1. NbSnSeS₃ (space group #6): PBE+D3(BJ) DOS at the Fermi level 0.481 states/eV per atom
2. Si2CGe (space group R3m), (11-20) surface, 5.0 Å film: DFT (r2SCAN) (remark: doubtful: the cells may differ in a second way, such as a distortion that only some of them made, so their differences needn't come from the stated change) DOS at the Fermi level 0.313 states/eV per atom
3. CoFe, film with its surfaces parallel to the (110) planes, ≈12-Å-thick layer: DFT (PBE) DOS at the Fermi level 0.591 states/eV per atom, DOS spin polarization near EF -43.81 %, max. atomic spin moment ms 2.899 μB
4. D019 Mg₀.₇₅Cd₀.₂₅, (0001) surface, film thickness 7.6 Å: DFT (PBE) (remark: doubtful) DOS at the Fermi level 0.353 states/eV per atom
5. W (space group Im-3m), (111) surface, 15.6 Å film: RPBE DOS at the Fermi level 0.414 states/eV per atom
6. ScSbSTe₂ (space group #160), two-dimensional (2D) nanosheet, 2 layers thick: PBE+D3(BJ) DOS at the Fermi level 0.248 states/eV per atom
7. Cu4Al (space group R-3m), (0001) surface, 10.4 Å film: WC (remark: doubtful) DOS at the Fermi level 0.380 states/eV per atom
8. MnCo₂ (space group #164), (0001) surface, film thickness 11.9 Å: DFT-LDA (remark: doubtful) DOS at the Fermi level 1.588 states/eV per atom
9. LuS (space group P63/mmc), (10-10) surface, 18.8 Å film: DFT (PBEsol) (remark: doubtful) DOS at the Fermi level 0.681 states/eV per atom
10. W₂NbS₄Se₂ (space group #8): r2SCAN+D3(BJ)+SOC DOS at the Fermi level 0.312 states/eV per atom
11. ordered Ga₀.₁₂₅Al₀.₈₇₅ (space group #166), (112̄0) surface, film thickness 4.1 Å: WC DOS at the Fermi level 0.433 states/eV per atom
12. YAl₂Si₂ (space group #164), (112̄0) surface, film thickness 4.2 Å: WC (remark: doubtful) DOS at the Fermi level 0.410 states/eV per atom
13. RuCo2 (space group P-3m1): DFT (PBE) (remark: not the ground state) DOS at the Fermi level 1.365 states/eV per atom, Fermi velocity averaged over the Fermi surface 3.389 10⁵ m/s, DOS spin polarization near EF -23.72 %, max. atomic spin moment ms 1.418 μB
14. TaSe2 (space group P63/mmc), sheet, 1 layer: DFT-LDA DOS at the Fermi level 0.886 states/eV per atom
15. Mn₃Pt (space group #194): DFT (PBEsol) DOS at the Fermi level 0.482 states/eV per atom
16. InGaAsSb (space group #160): DFT (r2SCAN) DOS at the Fermi level 0.068 states/eV per atom
17. PtNiGeSi (space group #31), (100) surface, film thickness 3.6 Å: DFT (PBEsol) DOS at the Fermi level 0.743 states/eV per atom
18. hexagonal Ag2O (space group P-3m1), (11-20) surface, 12.8 Å film: DFT (PBE) DOS at the Fermi level 0.764 states/eV per atom
19. MnP-type palladium monosilicide: DFT (PBEsol) DOS at the Fermi level 0.229 states/eV per atom
20. RuCuAl₂ (space group #123), (110) surface, film thickness 10.7 Å: DFT (PBEsol) (remark: doubtful) DOS at the Fermi level 0.353 states/eV per atom
21. NbSiC₂, film with its surfaces parallel to the (112̄0) planes, ≈8-Å-thick layer: DFT (r2SCAN) DOS at the Fermi level 0.271 states/eV per atom
22. Ta₅Nb (space group #10): WC DOS at the Fermi level 1.269 states/eV per atom
23. NbW2Mo2 (space group Fmmm), (010) surface, 9.0 Å film: DFT (PBEsol) DOS at the Fermi level 0.779 states/eV per atom
24. Ni₂AlAs (space group #31): DFT (PBE) DOS at the Fermi level 0.350 states/eV per atom